formula; space group; case; method; remark; result
HfZrO4; Pc; Ga on Hf's site, an ordered alloy; PBE0; -; acceptor ionization energy (−1/0) 1.24 eV
C2H6CdO6; P21/c; (010) surface, ending in HO over O; r2SCAN+rVV10; -; "shift of the outer O atoms toward the vacuum, relative to the slab midplane -0.25 angstrom; shift of the outer H atoms toward the vacuum, relative to the slab midplane 0.27 angstrom"
In3AlAs4; P-43m; Si on Al's site; r2SCAN+rVV10 with HSE06 band edges; further charges may be stable; "donor level (0/+1) above Ev 1.03 eV; donor ionization energy (0/+1) 0.01 eV"
palmierite-type Sr3V2O8; -; neutral vacancy on the vanadium sublattice (v(V)), V-rich; r²SCAN; -; ΔEf 13.26 eV
ZrPt3Al2; P63/mmc; (0001) surface, ending in half a plane of Pt over Al; r²SCAN; -; WF 4.44 eV
Pb3SnBr8; R-3m, No. 166; -; HSE; -; theoretical band gap of the monolayer 3.06 eV
Sr5V3O12(O2); P63/m, No. 176; (10-10) surface, terminated by SrO2 (out of Sr2O2), with O beneath; r²SCAN; -; WF 4.26 eV
ScAuSi; P-6m2, No. 187; neutral vacancy on the gold sublattice (V(Au)), Au-rich; r²SCAN; -; "formation energy before relaxation 2.31 eV; ΔM_tot 0.0 μB"